r2SCAN+rVV10 predicts that Ba4ZrTi3B8O24 [No. 167] has a total magnetic moment per atom of 0.00 μB per atom.
r2SCAN+U predicts that Li10Fe6VP8O32 [No. 1] has a formation energy per atom of -2.41 eV per atom.
r2SCAN+rVV10 gives Ni2TeS2 [No. 187] a mean atomic volume of 17.0 Å³ per atom.
r²SCAN gives NbCrLi2O4 [No. 194] a ρ_calc of 5.08 g/cc, a decomposition energy (negative if stable) of 0 meV per atom and an E_coh per atom of 5.57 eV per atom.